Computed values

compound; symmetry; theory; phonon-induced electrical resistivity parallel to the basal plane at 300 K [μΩ·cm]; phonon-limited resistivity along the c axis at 300 K [μΩ·cm]; electron-phonon coupling constant λ; electronic mean free path at T = 300 K [nm]
BaCaCuGa; No. 160; DFT-r2SCAN; 56.16; 76.36; 0.414; 5.500